[r²SCAN+rVV10] SnKP (space group P63mc, no. 186): volume per atom = 29 Å³/atom